First-principles data

KAl₂PS₆ [I422, no. 97] / r2SCAN / magnetic moment: 0.00 μB/atom
KLiMgSe2 [I-4m2] / r²SCAN+rVV10 / magnetic moment: 0.00 μB/atom
SmAg4In [P63mc] / r2SCAN (remark: 4f moments left out) / magnetic moment: 0.00 μB/atom
FeTeI₇ [R3m, no. 160] / PBE / magnetic moment: 0.00 μB/atom
Ni₉Sn [Cmmm, no. 65] / r2SCAN (remark: the magnetic order is undecided) / magnetic moment: 0.47 μB/atom
S₂O₃F₄ [P1̄, no. 2] / r²SCAN+D4 / magnetic moment: 0.00 μB/atom
GdFe₆Sn₆ [P6/mmm, no. 191] / r2SCAN / magnetic moment: 0.58 μB/atom
LiFeSi2O6 [P21] / r²SCAN+U / magnetic moment: 0.00 μB/atom
Cs₃Mg₂Cl₇ [I4/mmm, no. 139] / PBE / magnetic moment: 0.00 μB/atom
Cs₂SnGe₃O₉ [P6₃/m, no. 176] / r2SCAN / magnetic moment: 0.00 μB/atom
titanite-type CaGe₂O₅ [C2/c, no. 15] / r2SCAN / magnetic moment: 0.00 μB/atom
VBr₃ [P1̄, no. 2] / r²SCAN+U (remark: the magnetic order is undecided) / magnetic moment: 0.50 μB/atom
Zr₇Ta₅Si₆ [P4̄m2, no. 115] / PBE / magnetic moment: 0.00 μB/atom
Sr₃Mn₂Sb₂Te₂ [P3̄m1, no. 164] / r2SCAN / magnetic moment: 0.00 μB/atom
Eu₃SbN [Pm3̄m, no. 221] / r2SCAN / magnetic moment: 4.20 μB/atom
TiV₂C₂ [R3̄m, no. 166] / r2SCAN / magnetic moment: 0.00 μB/atom
KTaS₃ [Cmc2₁, no. 36] / r2SCAN / magnetic moment: 0.00 μB/atom
V₂CH₂ [P3̄m1, no. 164] / r2SCAN / magnetic moment: 0.00 μB/atom
V2WO6 [P42/mnm] / r²SCAN+U / magnetic moment: 0.00 μB/atom
Hf₄Ta₂N₅ [R3̄m, no. 166] / r2SCAN / magnetic moment: 0.00 μB/atom
trirutile NiTa₂O₆ / PBE / magnetic moment: 0.00 μB/atom
Li₅MnN₄ [Pmmn, no. 59] / PBE / magnetic moment: 0.00 μB/atom
KCuZnTe₂ [I4̄m2, no. 119] / PBE / magnetic moment: 0.00 μB/atom
BaCu3P3 [Pm-3n] / r2SCAN / magnetic moment: 0.00 μB/atom